{"formula": "ordered SnTe1.5S0.5", "sg": "Fmm2", "xc": "rVV10", "bulk modulus K [GPa]": 28}
{"formula": "Co2Pt", "sg": "I41/amd", "case": "(001)-oriented surface, slab thickness = 16.4 Å", "xc": "N12", "net spin moment [Bohr magnetons per atom]": 1.3}